Fe3RuAl12 (space group No. 38); LDA (remark: doubtful: it includes the strain energy of another functional's geometry); ΔH_mix relative to FeAl3 (P42/mnm) and RuAl3 (P42/mnm) 4.024 meV per atom